Computed values

CoGa2Mn5 (space group No. 115) | r2SCAN meta-GGA | max. atomic moment: 3.68 μ_B | magnetic polarization J: 0.17 T | magnitude of the spin polarisation of the Fermi-level density of states: 7 % | energy of the lowest non-ferromagnetic order relative to the ferromagnetic state: -122 meV per magnetic atom
NiMn2O4 (space group Fdd2) | r2SCAN meta-GGA | max. atomic moment: 3.21 μ_B | magnetic polarization J: 0.00 T; vs experiment: NiMn2O4 (Fd-3m): saturation moment per atom 0.0943 μB (cation distribution parameter y = 0.80)
As2Co3Mn3Si (space group No. 189) | DFT (PBE) | max. atomic moment: 2.98 μ_B | magnetic polarization J: 1.09 T | magnitude of the spin polarisation of the Fermi-level density of states: 73 % | energy of the lowest non-ferromagnetic order relative to the ferromagnetic state: 26 meV per magnetic atom
TcO(SO4) (space group C2/c) | r2SCAN meta-GGA | max. atomic moment: 1.58 μ_B | magnetic polarization J: 0.41 T